Computed values

HexSH adsorbed on bare θ-TaN(0001), ending in Ta, coverage 1.12 per nm², intact
functional: r²SCAN+rVV10
remark: the surface is metastable, as it has a lower form; at best metastable, as a reacted form is lower in r2SCAN+rVV10
total Bader charge summed over the adsorbate atoms, net of nuclear charge: -0.48 e
adsorption-induced work function change: -1.33 eV

BF₃ on clean Cu(111), coverage 1.14 per nm², intact
functional: r²SCAN+rVV10
total Bader charge summed over the adsorbate atoms, net of nuclear charge: -0.07 e
adsorption-induced work function change: -0.09 eV

SiH₂Cl₂/Si(111):Cl, with each top-layer Si bonded to a single Cl, coverage 0.87 per nm², intact
functional: r²SCAN+rVV10
total Bader charge summed over the adsorbate atoms, net of nuclear charge: 0.01 e
vacuum level shift upon adsorption: -0.10 eV

SiH₄/CoSi₂(111) (Si-terminated, Si precoverage 16.1 nm⁻²), 1.12 nm² cell
functional: rev-vdW-DF2
q_Bader(ads): -0.03 e
work function change upon adsorption, ΔΦ: -0.05 eV
highest adsorbate normal-mode frequency (harmonic approximation): 2172 cm-1

ZrCl₄ adsorbed on Ge(100)-(2×1) with one OH and one H per dimer, all OH on the same side of the row, coverage 0.78 per nm², intact
functional: r²SCAN+rVV10
remark: at best metastable, as a reacted form is lower in r2SCAN+rVV10
total Bader charge summed over the adsorbate atoms, net of nuclear charge: -0.10 e
vacuum level shift upon adsorption: 1.14 eV

atomic F adsorbed on fluorinated α-Al2O3(0001), with 5.1 terminal F and 5.1 bridging F per nm², coverage 0.73 per nm²
functional: r²SCAN+rVV10
remark: a bond of the surface opens
total Bader charge summed over the adsorbate atoms, net of nuclear charge: -0.79 e
vacuum level shift upon adsorption: 0.11 eV
magnitude of the net Hirshfeld spin moment on the adsorbate: 0.11 μB

Mo(PF₃)₄/Mo₃Si(110) (Si-terminated)
functional: rev-vdW-DF2
q_Bader(ads): -0.34 e
work function change upon adsorption at one adsorbate per 2.03 nm²: 0.46 eV
highest adsorbate normal-mode frequency (harmonic approximation): 848 cm-1

C2H2 adsorbed on bare C54-TiSi2(001), coverage 0.64 per nm², intact
functional: r²SCAN+rVV10
remark: the thin slab distorts; the surface is metastable, as it has a lower form; some Bader basins are ill defined
total Bader charge summed over the adsorbate atoms, net of nuclear charge: -1.86 e

CH3O adsorbed on Sc/Si-terminated ScSi(010) (axes c < a < b)
functional: rev-vdW-DF2
q_Bader(ads): -0.77 e
work function change upon adsorption at one adsorbate per 1.16 nm²: 0.00 eV
highest adsorbate normal-mode frequency (harmonic approximation): 2931 cm-1

Mo₂N(001) slab (β phase, Mo/N termination) with Mo(NH₂)I₃ adsorbed
functional: rev-vdW-DF2
remark: the program warned about an electronic state; close to its periodic image, so may depend on the cell's size; some starts fell apart, so it may be short-lived
q_Bader(ads): -0.89 e
work function change upon adsorption at one adsorbate per 1.08 nm²: -0.02 eV
highest adsorbate normal-mode frequency (harmonic approximation): 3416 cm-1

adsorbed CH₃CHCH on Mo(110)
functional: rev-vdW-DF2
remark: some starts fell apart, so it may be short-lived
q_Bader(ads): -0.98 e
work function change upon adsorption at one adsorbate per 1.12 nm²: -0.39 eV
highest adsorbate normal-mode frequency (harmonic approximation): 3012 cm-1

CH3N(C)CH2CNCH2 adsorbed on Ni(111)
functional: rev-vdW-DF2
q_Bader(ads): -0.76 e
work function change upon adsorption at one adsorbate per 0.85 nm²: -1.63 eV
highest adsorbate normal-mode frequency (harmonic approximation): 3046 cm-1

SiF adsorbed on Ni/Si-terminated NiSi(010) (axes b < a < c)
functional: rev-vdW-DF2
q_Bader(ads): 0.15 e
work function change upon adsorption at one adsorbate per 1.16 nm²: 0.20 eV
highest adsorbate normal-mode frequency (harmonic approximation): 824 cm-1

Si₂H₆ adsorbed on the chlorine-terminated Si₀.₅Ge₀.₅(100) surface with a (2×1) dimer reconstruction and a single Cl on each dimer atom, coverage 0.82 per nm², intact
functional: r²SCAN+rVV10
remark: one random arrangement of the alloy; at best metastable, as a reacted form is lower in r2SCAN+rVV10; some Bader basins are ill defined
total Bader charge summed over the adsorbate atoms, net of nuclear charge: 0.01 e

tBuCOOH adsorbed on dried amorphous SiO2, with strained, exposed Si and 1.4 free OH per nm², coverage 0.69 per nm², intact
functional: r²SCAN+rVV10
remark: one small patch, and a learned potential made the glass; the surface is metastable, as it has a lower form; at best metastable, as a reacted form is lower in r2SCAN+rVV10
total Bader charge summed over the adsorbate atoms, net of nuclear charge: -0.03 e
vacuum level shift upon adsorption: -0.75 eV

SiCl2I adsorbed on Si-terminated hexagonal MoSi2(10-11)
functional: rev-vdW-DF2
remark: the surface itself rearranges; some starts fell apart, so it may be short-lived
q_Bader(ads): -0.34 e
work function change upon adsorption at one adsorbate per 1.07 nm²: -0.24 eV
highest adsorbate normal-mode frequency (harmonic approximation): 518 cm-1